DFT results

When bulk Si (Fd-3m) containing Ge_Si defects at a site fraction of 1.85% (9.2×10²⁰ cm⁻³) (periodic dopants in charge state q = 0, undoped lattice parameters from r2SCAN, w/o SOC) is calculated with LAK on r²SCAN geometries (remark: not checked against measurements), the host-band free-carrier density normalised to the dopant density is 0.00.